amorphous HfO2 with 6.7 OH/nm², reaction HfCl4 → HfCl3* + Cl* at a full inhibitor layer of butylphosphonic acid (bound by BuPO3H2 + OH* → PC4H10O3* + H2O; 3.3 per nm²), less one molecule per cell,, 1.19 nm² periodic slab model
functional: HSE06-D3(BJ)//r2SCAN+rVV10
remark: not checked against measurements; one patch of a glass that a learned potential made
reaction energy (from the separated reactants to the adsorbed products): -2.07 eV

O vacancy in the vicinity of the a-Al2O3/a-ZrO2 interface, at a depth of 4.1 Å in amorphous ZrO2 from interface 2, 3-fold coordinated by Zr
functional: hybrid DFT (HSE06)
remark: one site in one model
net spin moment (charge state 0): 0.00 μB
shortest distance across the vacancy, Zr-Zr (charge state 0): 3.96 Å

surface reaction AlHI* → AlH* + I* on the Al-terminated γ-TiAl(110) surface
functional: optB88-vdW//rev-vdW-DF2
remark: this method puts whole depositions too far uphill
reaction energy (each species adsorbed separately): 0.08 eV

gaseous Sc(SH)⁺, doublet, cation of: (sulfanyl)scandium
functional: ωB97X-D3(BJ)
Hirshfeld charge on the Sc atom: 1.09 e
Hirshfeld charge on the sulfanyl ligand: -0.09 e
Hirshfeld spin population on the Sc atom: 1.00
Hirshfeld spin population on the sulfanyl ligand: 0.00

wurtzite AlN, Si_N, minimum-energy configuration at every charge state
functional: hybrid DFT (HSE06)
remark: not checked against measurements
lowest principal value of the elastic dipole (positive if it expands the crystal) (charge -1, Fermi level at the valence band top): 18.8 eV
middle principal value of the elastic dipole (positive if it expands the crystal) (charge -1, Fermi level at the valence band top): 30.4 eV
highest principal value of the elastic dipole (positive if it expands the crystal) (charge -1, Fermi level at the valence band top): 30.4 eV

slab model of the monoclinic Hf0.5Zr0.5O2 (110) surface (P21/c, free-standing, 8 cation layers), layered Hf/Zr ordering, 4 adsorbed H2O per face, 38 Å² surface cell
functional: one-shot HSE06 on r2SCAN+rVV10 orbitals and geometries
remark: the same calculation in r2SCAN+rVV10 missed its lab check
surface energy (mean of both faces, relative to the crystal and free H2O at 0 K): -0.46 J/m²
energy change from the bare film (per H2O taken up, negative if favorable): -1.135 eV

amorphous mixed oxide of indium, gallium and zinc in the atomic proportions 3:2:1, O atom (bonded to 2 In, 1 Ga and 1 Zn at 1.99 to 2.26 Å), undefected host, quenched structure no. 1
functional: DFT (r2SCAN)
remark: such values missed their lab check; a learned potential made the glass
quadrupole coupling C_Q of ¹⁷O: 2.11 MHz
field-gradient asymmetry η: 0.87

Ge (Fd-3m, no. 227), pure shear stress on the (111) plane in the [-1-12] direction
functional: DFT (PBEsol)
remark: not checked against measurements; in r2SCAN an instability sets in before the peak
engineering shear strain at the peak stress: 22.3 %

clean TiN(100), reaction Ru(EtCp)2 → C14H17Ru* + H* (by C-H scission, on the surface's metal atoms; Ru(EtCp)2 = bis(ethylcyclopentadienyl)ruthenium) at a full inhibitor layer of bis(dimethylamino)dimethylsilane (bound by SiMe2(NMe2)2 → SiC4H12N* + C2H6N*; 1.1 per nm²), less one molecule per cell,, 1.78 nm² slab cell, gas phase at 10 Pa
functional: transition-state theory on r2SCAN+rVV10
remark: not checked against measurements; from a constrained structure, not a true saddle; with estimated vibrations
Arrhenius activation energy of the reaction from the adsorbed state (250 °C): 1.15 eV
log10 of the prefactor of the reaction from the adsorbed state in s⁻¹ (250 °C): 13.5
log10 of the rate constant of the reaction from the adsorbed state in s⁻¹ (250 °C): 2.5
log10 of the reverse rate constant in s⁻¹ (250 °C): -1.8
log10 of the reaction probability per collision (250 °C): -6.0

amorphous SiO2 with 4.1 OH/nm², reaction O-H* + Ru(tmm)(CO)3 → O-Ru(CO)3(tmm·H)* (Ru(tmm)(CO)3 = tricarbonyl(trimethylenemethane)ruthenium) at a full inhibitor layer of butyl(dimethylamino)dimethylsilane (bound by SiMe2(nBu)(NMe2) + H* → SiC6H15* + C2H7N; 2.1 per nm²), 1.45 nm² periodic slab model
functional: ωB97M-V//r2SCAN+rVV10
remark: not checked against measurements; from a constrained structure, not a true saddle; one patch of a glass that a learned potential made; the slab has a lower form
transition-state energy (relative to the separated reactants): 1.17 eV
activation barrier (from the adsorbed state): 1.64 eV
shift of the transition-state energy by the inhibitor (inhibited less uninhibited surface, each at its best site): 1.04 eV

gaseous Ga(SiMe3)Cl2, name: dichloro(trimethylsilyl)gallium
functional: binary-encounter-Bethe (BEB) theory on Hartree-Fock orbitals with an ωB97M-V threshold
remark: not checked against measurements
electron-impact ionization rate coefficient (Maxwellian electrons, kT = 2 eV): 3.7e-16 m³/s
electron-impact ionization rate coefficient (Maxwellian electrons, kT = 3 eV): 3.5e-15 m³/s
electron-impact ionization rate coefficient (Maxwellian electrons, kT = 5 eV): 2.5e-14 m³/s
electron-impact ionization rate coefficient (Maxwellian electrons, kT = 10 eV): 1.4e-13 m³/s

one Pt atom on free-standing graphene with a trivacancy
functional: rev-vdW-DF2 on r2SCAN+rVV10 geometries
remark: the same calculation in r2SCAN+rVV10 missed its lab check
binding energy (at its deepest site, against the free atom, positive if bound): 8.42 eV
energy relative to an adatom on the pristine sheet (at its deepest site): -6.57 eV